Sc5Ge3 (P63/mcm), Ti dopant on a Sc site (8-fold site), 1 in 20 by HSE (remark: doubtful: it includes the strain energy of another functional's geometry) => energy of substitution 0.62 eV
(0 1 0) thallium(I) fluoride surface (Pmmn), 17.8 Å film by GGA-PBEsol => ionization potential 5.31 eV